Simulation summary

formula  symmetry  case  functional  remark  result
third transition state in the aqueous cleavage of the Si-Si bond of SiH(OSiH3)(SiH3)-SiH3 (a cluster model of silicon's native oxide) by water (helped by NH3)  -  3 further explicit waters, etchant at 1 mol/L, associative path; at this point: H transfer  ωB97M-V/SMD//B3LYP-D4  -  intrinsic atomic orbital charge on the central Si 1.17 e; intrinsic atomic orbital charge on the leaving Si -0.06 e
interstitial C near the interface of nitrided SiO₂ on 4H-SiC(11-20)  -  2.3 Å into the 4H-SiC from interface 2, bonded to 1 C + 1 N + 1 Si at charge +2, bonded to 4 Si at charge -1  HISS  one site in one model; one charge is only metastable; the defect moves or rebonds away from this site; its depth differs with its charge; the same calculation in HSE06 missed its lab check  transition level above valence band of 4H-SiC (+2/+1) -0.14 eV
InAlP2  P-4m2  F on P's site  G0W0@r²SCAN + r²SCAN relaxation energies  not converged with the cell's size; not checked against measurements  transition level above valence band (+2/0) 0.72 eV
gas-phase dissociation Zr(tBu)(OMe)3⁻ → Zr(OMe)3⁻ + tBu  -  -  ωB97M-V//ωB97X-D3(BJ)  not checked against measurements; the ion is at best metastable  dissociation energy at 0 K 1.97 eV
wurtzite AlN  P63mc  Ga on Al's site next to a vacancy of N, charge -2, spin 1/2, about Cs symmetry, nucleus: N with 4 Al at 1.88 to 2.01 Å, 2.01 Å from the atom with the most spin, mean of 2 alike  r²SCAN on HSE06 geometries  -  quadrupole coupling eQVzz/h of ¹⁴N 0.47 MHz; net spin on the atom (in its Voronoi cell) 0.033 electrons
the reactant complex of the gas-phase abstraction Al(CH3CH(CH3)O)(CH3)2 + Cl → Al(CH3C(CH3)O)(CH3)2 + HCl  -  doublet  ωB97M-V//ωB97X-D3(BJ)  not checked against measurements  enthalpy at 298 K relative to the separated reactants -188.1 kJ/mol
vanadium interstitial in amorphous NbN  -  seeded in the largest open-volume sites and relaxed, site-averaged  DFT-r2SCAN  a learned potential made the glass  Bader charge of V (at rest) 1.16 e; Bader volume of V (at rest) 9.6 Å³; magnetic moment of V (at rest) 0.4 μB; distance from V to its nearest atom (at rest) 2.00 Å
cobalt interstitial in amorphous GeO₂  -  total cell charge 0, mean over cells of the lowest-energy site  r²SCAN+rVV10 on r²SCAN geometries  not checked against measurements; a learned potential made the glass  solution energy (against bulk Co) 0.55 eV; solution energy (against a free Co atom) -4.34 eV
Ta on a Sc site at the Σ3 (112)[1-10] symmetric tilt grain boundary of L1_2-ordered Al₃Sc  -  A = 1.64 nm² per solute  DFT-PBEsol  not checked against measurements; the cut leaves faces that lie above the crystal's plain ones  Rice-Wang change in the work of separation per solute atom (negative if embrittling) (solute at its most stable site on either fracture surface) -0.03 eV
m-zirconium dioxide  -  complex formed by a Nb atom occupying a Zr lattice site and F at an interstitial site, charge +1, spin 1/2, about C1 symmetry, nucleus: Zr with 7 O at 2.05 to 2.28 Å, 3.03 Å from the atom with the most spin  PBEsol on HSE06 geometries  a lower, rearranged state exists; the isotropic part lacks core polarization  axial ⁹¹Zr hyperfine coupling b (A∥ = a + 2b) 0.11 MHz
Si in fcc Al at the Σ = 11 symmetric tilt boundary, GB plane (332), rotation axis [1-10]  -  A = 1.12 nm² per solute  RPBE  only its sign in r2SCAN was checked against measurements  Rice-Wang change in the work of separation per solute atom (negative if embrittling) (solute left where the cleavage finds it) 0.01 eV
Sn-doped polar orthorhombic Hf₀.₅Zr₀.₅O₂ (Pca2₁) with Sn on 6.25% of cation sites  -  (111) film, εxx = εyy = +2%, single SQS cell (Hf₁₅Zr₁₅Sn₂O₆₄)  r²SCAN+rVV10  -  density 8.022 g/cm³; effective polar phonon frequency 286 cm-1